gaseous InC12H33OSi3 in the saturated vapor over solid In2(C4H11OSi)2(CH2SiMe3)4 (C4H11OSi has SMILES C[Si](C)(C)C[O-], CH2SiMe3 has SMILES C[Si](C)(C)[CH2-]), molecular crystal, P-1 symmetry, primitive-cell Z = 2, hypothetical structure with the Ga analogue as template
functional: r2SCAN-D4//rev-vdW-DF2
remark: the same calculation in rev-vdW-DF2 missed its lab check on differences between like compounds; melting and decomposition are ignored; this method overstates metal-organics' vapor pressures, on average over tenfold; a very soft mode may overstate the entropy and pressure
yi at T_sat(1 Torr): 1.2e-07

amorphous Si2N2O surface with 1.7 NH2/nm², 3.4 OH/nm² and 3.4 NH/nm², etch step (*N)(*O)2SiF + H2O(g) → (*O)2SiF(OH) + *NH (H2O breaking the Si-N back bond), reactive Si (initial bond lengths to F, O, O, N of 1.59, 1.62, 1.62, 1.70 Å), scission of the 1.70 Å bond, 1.18 nm² supercell
functional: RPBE//r2SCAN+rVV10
remark: not checked against measurements; its edge-sharing tetrahedra may be unusually reactive; one patch of a glass that a learned potential made; one site of one small amorphous model; the path runs on past a lower adduct; the surface is metastable, as it has a lower form
energy of the product state with respect to the non-interacting reactants: 0.32 eV

HfZrO4 (hafnium zirconium oxide) (space group No. 7), nearest-neighbor F_O–N_O pair, polar orthorhombic phase, Hf and Zr in alternate (001) planes, charge +1, spin 1/2, on the O site with 1 Hf and 2 Zr at a mean 2.11 Å and the O site with 2 Hf and 1 Zr at a mean 2.11 Å, about C1 symmetry, nucleus: O with 2 Hf at 2.04 to 2.17 Å and 1 Zr at 2.16 Å, 2.63 Å from the atom with the most spin
functional: HSE
remark: this charge is never the stable one
¹⁷O principal hyperfine coupling constant (smallest in magnitude): -9.01 MHz
¹⁷O principal hyperfine coupling constant (middle by magnitude): -9.04 MHz
¹⁷O A-tensor eigenvalue of largest magnitude: -33.3 MHz
core-polarization contribution to the ¹⁷O isotropic hyperfine coupling constant: 6.54 MHz

bare anatase TiO2(001) after chlorine-for-oxygen substitution (7.0 O nm⁻² replaced, Cl:O exchange ratio 2:1), removal of one surface atom as TiCl4(g), 1.28 nm² slab cell
functional: rev-vdW-DF2//r2SCAN+rVV10
remark: not checked against measurements; a rebuilt layer, which a real surface needn't reach; an upper bound; the starting surface has a lower form
removal energy at the easiest site found, with any ligands taken from the surface: 2.14 eV

Ir (space group Fm-3m), O-S pair (O off-centre on a vacant Ir site and S off-centre on a vacant Ir site), 108-site supercell, 2.11 Å apart, on lattice sites 2.72 Å apart, sharing no host neighbours, O beside 2 Ir, S beside 4 Ir
functional: r²SCAN
shortest S-Ir interatomic distance: 2.33 Å
off-center displacement of S: 0.65 Å

Si dangling bond with one back bond each to Ge, O and Si near the SiO2/Si0.5Ge0.5(001) interface (Si0.5Ge0.5 strained to Si), 0.7 Å into the Si0.5Ge0.5 from interface 2, total charge -1, reaction: Si-H + H in a bond of the channel → bare Si + H2
functional: HISS + transition-state theory with a kT/h prefactor
remark: one path at one site in one model; the bonds that change differ from those named; the same calculation in HSE06 missed its lab check
log10 of the forward rate constant (s⁻¹) from the ZPE-corrected barrier at 125 °C: -3.5
log10 of the forward rate constant (s⁻¹) from the ZPE-corrected barrier at 400 °C: 3.5

diamond (110) face with all other surface sites capped by H atoms, reaction Br* + H* → HBr(g) (recombinative desorption) at two bonded surface atoms (C-Br and C-H), in-plane supercell area 1.07 nm²
functional: rev-vdW-DF2//r2SCAN+rVV10
remark: r2SCAN+rVV10 missed its lab check on barriers; a higher saddle may lie on the way; a lower path may exist; the products lie above the transition state; the saddle covers only part of the step; the saddle may be that of another motion; the surface rearranged as it relaxed
barrier height: 1.92 eV
effective energy barrier including the desorption step (largest climb from any state to any later state): 2.43 eV

reconstructed bare β-Ga2O3(010), recoil ejection of Ga from the surface, Ga recoil at polar 25° from the outward normal, random open azimuth, Ga 0.29 Å below the topmost atom with 4 bonds to surface O atoms, 1.37 nm² slab cell, 0 K
functional: r2SCAN+rVV10 on r2SCAN geometries
remark: not checked against measurements
neutral Ga removal energy at frozen geometry: 11.38 eV

gaseous ReF2, name: rhenium difluoride
functional: binary-encounter-Bethe (BEB) theory on G0W0 levels//ωB97X-D3(BJ)
remark: not checked against measurements
electron-impact total ionization cross section (TICS) at 10 eV: 0.0184 Å²
electron-impact total ionization cross section (TICS) at 12 eV: 0.256 Å²
electron-impact total ionization cross section (TICS) at 15 eV: 0.973 Å²
electron-impact total ionization cross section (TICS) at 20 eV: 2.67 Å²
electron-impact total ionization cross section (TICS) at 30 eV: 5.02 Å²
electron-impact total ionization cross section (TICS) at 50 eV: 7.08 Å²

(CH3)2NNH2* on CO-precovered Rh(111), 9.9 CO nm⁻², slab cell with a surface area of 1.01 nm²
functional: RPBE//rev-vdW-DF2
remark: the same calculation in rev-vdW-DF2 missed its lab check on clean surfaces
chemisorption or physisorption energy (negative if bound): 0.71 eV
change in adsorption energy relative to the clean surface (positive = weaker binding): 1.07 eV

Ga_1 on clean InAs(110)
functional: HSE06//r2SCAN+rVV10
remark: the same calculation in r2SCAN+rVV10 missed its lab check on barriers
Ed (hopping, easiest direction): 0.184 eV
adatom migration barrier for hopping in the second most favorable direction: 0.430 eV

amorphous phase of In-Ga-Zn-O with 2:1:3 cation stoichiometry, Zn atom (bonded to 4 O; 3.28 Å from the defect) at interstitial H (charge -1; as H on metal; nearest metals Zn at 1.6 Å, Zn at 1.7 Å, Ga at 2.5 Å, Zn at 2.5 Å and Ga at 3.0 Å)
functional: HSE06 on r2SCAN geometries
remark: such values missed their lab check; a learned potential made the glass; usually not the lowest form at this charge
⁶⁷Zn quadrupolar coupling constant C_Q: 22.5 MHz